## Cu1 In1 O1 [P2/c, monoclinic]
MACE-MPA-0 (machine-learned potential) results
remark: doubtful: it relaxed to a cell whose proportions differ from the given one's by over 8%
V/N: 18 A^3/atom

## Al1 Ga1 N1 P1 [P3m1, trigonal]
LDA results
V/N: 15 A^3/atom

## Ag2 K2 Se1 Te1 [P4mm, tetragonal], +0.8% uniaxial strain along [001]
PBEsol results
V/N: 27 A^3/atom

## Al1 As5 Ga2 In2 [R3m, rhombohedral], R3m order with 21% unlike pairs
PBEsol results
V/N: 25 A^3/atom

## Ge7 Pb1 [Pmm2, orthorhombic]
PET-MAD-S 1.6 (machine-learned potential) results
V/N: 25 A^3/atom

## TaNbCSi [R3m]
PET-OMAD-S (machine-learned potential) results
V/N: 14 A^3/atom

## S2 Se2 Sn1 Zr1 [C2, monoclinic], +1.5% uniaxial strain along [010]
PET-OMat-S (machine-learned potential) results
V/N: 33 A^3/atom

## Cu1 Hf2 Ni1 [Amm2, orthorhombic], +0.8% biaxial strain in the (010) plane
PBEsol results
V/N: 16 A^3/atom